Calculated properties

TASK predicts that Sn$_{2}$HfSiS$_{2}$Se$_{6}$ (space group Cm, monoclinic) has a calculated band gap E$_{g}$ of 1.05 eV.

SevenNet-l3i5 (machine-learned potential) predicts that Sc4InGaC2 (space group P-6m2) has a bulk elastic modulus of 85 GPa.